1. trigonal AlGaInP₃ [P3m1, No. 156]: HSE06 calculated widest band gap in the vicinity of the Fermi level 2.035 eV, calculated HOMO-LUMO gap 2.035 eV
2. rhombohedral Ge₂SiC [R3m, No. 160], Al substituting for Si (Al(Si)), substituted fraction x = 1/7: PBE mean density of states in a window of roughly ±0.4 eV centred on E_F 0.167 states/eV per atom
3. monoclinic ordered GeS₀.₅Se₀.₅ [P2₁/m, No. 11]: optB86b-vdW hole effective mass (harmonic mean over directions) 0.584 mₑ
4. rock-salt BaO(001) slab [Fm3̄m, No. 225], film thickness 8.2 Å: HSE06@PBE electron affinity (EA) 1.00 eV [experiment: BaO (Fm-3m): electron affinity = 1.3 eV]
5. monoclinic Sn₂ZrS₆ [C2/m, No. 12], two-dimensional structure, 2-layer: MACE-MPA-0+D3(BJ) (machine-learned potential) cleaving energy 0.41 J/m2
6. rhombohedral BiInAg₂Li₄(112̄0) slab [R3m, No. 160], film thickness 7.0 Å: PBEsol work function Φ 3.79 eV
7. trigonal ordered Hg₀.₅Zn₀.₅Se [P3m1, No. 156]: Stillinger-Weber (force field) elastic stiffness coefficient c44 17.42 GPa, Poisson's ratio (Hill) 0.331, v_L (polycrystal) 3.573 km/s, shear sound speed (polycrystalline) 1.798 km/s, Debye temperature (elastic) 204.5 K
8. trigonal Ge₂Sb₂Se₅ [P3̄m1, No. 164], two-dimensional structure, 1L nanosheet: rev-vdW-DF2 formation energy from the elements -0.23 eV per atom